Compound  Symmetry  Theory  Remark  Formation energy [eV/atom]
BaNiGa2  #63  TM  doubtful: it includes the strain energy of another functional's geometry  -0.44